Within HSE06 ΔSCF on r²SCAN+rVV10 geometries, an F atom (bonded to Zn and Ga of the surface) of reacted NF3 (split into FNO (with O from the slab, with no bond to the surface), F (on Ga and Zn) and F (on Ga)) on amorphous InGaZnO4 with 6.9 OH per nm² (coverage 0.86 per nm²) (remark: not checked against measurements; one small patch, and a learned potential made the glass; the surface is metastable, as it has a lower form; other products may be lower) is found to have a core-level F 1s binding-energy shift (relative to F bonded to N in gaseous NF3) of -5.02 eV.
Within PBEsol ΔSCF on r²SCAN geometries, the complex formed by a fluorine interstitial defect and a hydrogen interstitial defect in monoclinic zirconium(IV) oxide (charge 0, atom: F with 3 Zr at 2.14 to 2.42 Å and 6 O at 2.27 to 2.63 Å, part of the defect) (remark: such values missed their lab check, which had only other elements) is found to have a core-level F 1s binding-energy shift (relative to F on O's site at charge +1) of -1.57 eV.
Within HSE06 ΔSCF on r²SCAN+rVV10 geometries, an F atom (in C5HF6O2, which has no bond to the surface; bonded to C; one of 6 alike) of reacted hexafluoroacetylacetone (enol) (split into C5HF6O2 (with no bond to the surface) and H (on N)) on amorphous Si2N2O with 1.7 NH2, 3.4 OH and 3.4 NH per nm² (surface concentration Γ = 0.85 nm⁻²) (remark: not checked against measurements; one small patch, and a learned potential made the glass; the surface is metastable, as it has a lower form; other products may be lower) is found to have a core-level F 1s binding-energy shift (relative to F bonded to C in gaseous Hhfac, 1.34 Å from its heavy neighbour) of -2.11 eV.
Within r²SCAN ΔSCF on r²SCAN+rVV10 geometries, an F atom (bonded to Si and Ti of the surface) of reacted WF6 (split into F4W (on Si and Ti), F (on Si and Ti) and F (on Ti)) on clean C54 TiSi2(001) surface (surface concentration Γ = 0.64 nm⁻²) (remark: not checked against measurements; the thin slab distorts; the surface is metastable, as it has a lower form; other products may be lower) is found to have a core-level F 1s binding-energy shift (relative to F bonded to W in gaseous WF6, after adding the adsorbate-free surface's work function) of -3.77 eV, an initial-state part of the F 1s shift (relative to F bonded to W in gaseous WF6, after adding the adsorbate-free surface's work function) of -1.19 eV and a final-state (screening) part of the F 1s shift (relative to F bonded to W in gaseous WF6, after adding the adsorbate-free surface's work function) of -2.58 eV.
An F atom (bonded to Si; F-Si 1.62 Å) of intact adsorbed SiF4 on a-Si3N4 with 4.3 NH2 sites and 4.3 NH sites per nm² of surface (surface concentration Γ = 0.86 nm⁻²) was studied in PBEsol ΔSCF on r²SCAN+rVV10 geometries (remark: not checked against measurements; one small patch, and a learned potential made the glass; the surface is metastable, as it has a lower form; at best metastable, as a reacted form is lower), where its core-level F 1s binding-energy shift (relative to F bonded to Si in gaseous SiF4) equals -4.43 eV.
Y on Ca's site in CaF2 (Fm-3m) (charge +1, atom: F with 1 Y at 2.28 Å and 3 Ca at 2.41 to 2.42 Å, 2.3 Å from the defect) was studied in r²SCAN ΔSCF (remark: such values missed their lab check, which had only other elements), where its core-level F 1s binding-energy shift (relative to the perfect crystal) equals 0.98 eV, its initial-state part of the F 1s shift (relative to the perfect crystal) equals 1.05 eV and its final-state (screening) part of the F 1s shift (relative to the perfect crystal) equals -0.07 eV.
An F atom (bonded to C; one of 6 alike) of intact adsorbed hexafluoroacetylacetone (enol) on amorphous Al2O3 with 7.2 OH per nm² (coverage 0.90 per nm²) was studied in PBEsol ΔSCF on r²SCAN+rVV10 geometries (remark: not checked against measurements; one small patch, and a learned potential made the glass; the surface is metastable, as it has a lower form), where its core-level F 1s binding-energy shift (relative to F bonded to C in gaseous Hhfac, 1.34 Å from its heavy neighbour) equals -1.03 eV.
Within r²SCAN ΔSCF on r²SCAN+rVV10 geometries, an F atom (bonded to Si of the surface; one of 2 alike) of reacted octafluorocyclobutane (split into C4F6 (with no bond to the surface) and 2 × F (on Si)) on bare Pnma-NiSi(010) (shortest cell edge along b) (surface concentration Γ = 0.89 nm⁻²) (remark: not checked against measurements; the thin slab distorts; the surface is metastable, as it has a lower form; other products may be lower) is found to have a core-level F 1s binding-energy shift (relative to F bonded to C in gaseous C4F8, after adding the adsorbate-free surface's work function) of -4.98 eV, an initial-state part of the F 1s shift (relative to F bonded to C in gaseous C4F8, after adding the adsorbate-free surface's work function) of -2.05 eV and a final-state (screening) part of the F 1s shift (relative to F bonded to C in gaseous C4F8, after adding the adsorbate-free surface's work function) of -2.93 eV.
An F atom (in F3S; bonded to S; one of 3 alike) of reacted SF6 (split into F3S (on Ru) and 3 × F (on Ru)) on clean (0001) surface of ruthenium (surface concentration Γ = 0.99 nm⁻²) was studied in RPBE ΔSCF on r²SCAN+rVV10 geometries (remark: not checked against measurements; other products may be lower), where its core-level F 1s binding-energy shift (relative to F bonded to S in gaseous SF6, after adding the adsorbate-free surface's work function) equals -3.74 eV.
Within PBEsol ΔSCF on r²SCAN+rVV10 geometries, an F atom (in CF; bonded to C) of reacted CF2 (split into CF (on Al) and F (on Al)) on bare Al(111) (coverage 0.91 per nm²) (remark: not checked against measurements; other products may be lower) is found to have a core-level F 1s binding-energy shift (relative to F bonded to C in gaseous CF2, after adding the adsorbate-free surface's work function) of -6.21 eV.
Within RPBE ΔSCF on r²SCAN+rVV10 geometries, an F atom (bonded to Al of the surface; one of 2 alike) of reacted ClF3 (split into Cl (on Al and Ru), F (on Al and Ru) and 2 × F (on Al)) on bare RuAl(110) (coverage 1.00 per nm²) (remark: not checked against measurements; other products may be lower) is found to have a core-level F 1s binding-energy shift (relative to F bonded to Cl in gaseous ClF3, the mean over its unlike such atoms, after adding the adsorbate-free surface's work function) of -4.35 eV.
An F atom (bonded to Mo; one of 5 alike) of intact adsorbed MoF6 on HfO2 (amorphous, 6.7 surface OH per nm²) (surface concentration Γ = 0.84 nm⁻²) was studied in r²SCAN ΔSCF on r²SCAN+rVV10 geometries (remark: not checked against measurements; one small patch, and a learned potential made the glass; partly dissociated, with a bond stretched by over 18%; a bond of the surface opens), where its core-level F 1s binding-energy shift (relative to F bonded to Mo in gaseous MoF6) equals -3.80 eV, its initial-state part of the F 1s shift (relative to F bonded to Mo in gaseous MoF6) equals -2.75 eV and its final-state (screening) part of the F 1s shift (relative to F bonded to Mo in gaseous MoF6) equals -1.05 eV.
An F atom (bonded to C; one of 6 alike) of intact adsorbed hexafluoroacetylacetone (enol) on (2×2)-O_fcc/Ir(111) at θ_O = 0.25 (surface concentration Γ = 0.98 nm⁻²) was studied in PBEsol ΔSCF on r²SCAN+rVV10 geometries (remark: not checked against measurements; a bond of the surface opens), where its core-level F 1s binding-energy shift (relative to F bonded to C in gaseous Hhfac, 1.34 Å from its heavy neighbour, after adding the adsorbate-free surface's work function) equals -1.85 eV.
Within r²SCAN ΔSCF on r²SCAN+rVV10 geometries, an F atom (bonded to Si) of intact adsorbed SiF4 on clean (110) surface of molybdenum (surface concentration Γ = 0.89 nm⁻²) (remark: not checked against measurements; at best metastable, as a reacted form is lower) is found to have a core-level F 1s binding-energy shift (relative to F bonded to Si in gaseous SiF4, after adding the adsorbate-free surface's work function) of -4.01 eV, an initial-state part of the F 1s shift (relative to F bonded to Si in gaseous SiF4, after adding the adsorbate-free surface's work function) of -1.33 eV and a final-state (screening) part of the F 1s shift (relative to F bonded to Si in gaseous SiF4, after adding the adsorbate-free surface's work function) of -2.68 eV.
Within PBEsol ΔSCF on r²SCAN+rVV10 geometries, an F atom (bonded to Al of the surface; one of 2 alike) of reacted SF6 (split into F3S (on Ni) and 3 × F (on Al)) on clean NiAl(110) (surface concentration Γ = 1.08 nm⁻²) (remark: not checked against measurements; other products may be lower) is found to have a core-level F 1s binding-energy shift (relative to F bonded to S in gaseous SF6, after adding the adsorbate-free surface's work function) of -6.43 eV.
Within PBEsol ΔSCF on r²SCAN geometries, F on O's site next to Mg on In's site in bixbyite In2O3 (Ia-3) (charge 0, on the In site with 6 O at 2.18 Å, atom: F with 1 Mg at 2.17 Å, 3 In at 2.23 to 2.40 Å and 3 O at 2.71 to 2.78 Å, part of the defect) (remark: such values missed their lab check, which had only other elements) is found to have a core-level F 1s binding-energy shift (relative to F on O's site at charge +1) of -0.49 eV.